Simulation summary

Calculations on TlYSe2 (thallium yttrium selenide) [R-3m] with r²SCAN yield a volume of 29.1 Å³/atom.